Computed values

Q: What does r2SCAN + SOC give for Sc4CoIr2Zn in R-3m?
A: The magnetocrystalline anisotropy constant is 0.64 MJ/m³ and the magnetocrystalline energy is 0.54 meV per magnetic atom.

Task: estimate the DFT (r2SCAN) result for AuPdSr2As2 in P-6m2, hexagonal.
Answer: magnitude of the Au quadrupole coupling constant 520 MHz and highest Au NQR frequency 260 MHz

Q: What does r2SCAN+rVV10 give for Ba2P in Cmce, orthorhombic?
A: The cell volume per atom is 49.1 A^3/atom.

Task: estimate the r2SCAN with HSE06 band edges result for the C(N) defect in Al17O21N3 in P1, triclinic (on the 1a site, fractional coordinates 0.48, 0.24, 0.51).
Answer: (2+/3+) defect level above the top of the valence band 0.14 eV

Q: What does hybrid DFT (HSE06) give for the Vac(H) defect in strontium imide (SrNH) in Pnma, orthorhombic (remark: further charges may be stable)?
A: The (2+/3+) defect level above the top of the valence band is 1.09 eV, the (2+/3+) defect level below the bottom of the conduction band is 2.08 eV, the (−/2+) defect level above the top of the valence band is 1.23 eV and the (−/2+) defect level below the bottom of the conduction band is 1.94 eV.

Q: What does DFT (r2SCAN) give for AgPt2Ir in R-3m, rhombohedral?
A: The electric field gradient (EFG) Vzz at iridium nuclei is 2.79 ×10²¹ V/m², the electric field gradient asymmetry η at the iridium nucleus is 0.00, the magnitude of the Ir quadrupole coupling constant is 55.0 MHz, the highest Ir NQR frequency is 27.5 MHz, the electric field gradient (EFG) Vzz at platinum nuclei is -4.04 ×10²¹ V/m² and the electric field gradient asymmetry η at the platinum nucleus is 0.00.

Q: What does r2SCAN with HSE06 band edges give for the Re(Si) defect in alpha-silicon nitride in P31c, trigonal (Wyckoff position 6c at (0.08, 0.51, 0), growth conditions giving the defect its lowest formation energy)?
A: The defect formation energy at the valence band maximum (q = +3) is 0.75 eV, the defect formation energy at the valence band maximum (q = +2) is 0.80 eV, the defect formation energy at the valence band maximum (q = +1) is 1.59 eV, the defect formation energy at the valence band maximum (q = 0) is 4.25 eV, the defect formation energy at the valence band maximum (q = -1) is 7.99 eV and the defect formation energy at the valence band maximum (q = -2) is 13.30 eV.

Task: estimate the DFT (r2SCAN) result for the Mössbauer signal from 197Au nuclei in AuMoV14 in P4/mmm, tetragonal.
Answer: QS(Au) 0.22 mm/s, electric field gradient (EFG) Vzz at gold nuclei 1.94 ×10²¹ V/m² and electric field gradient asymmetry η at the gold nucleus 0.67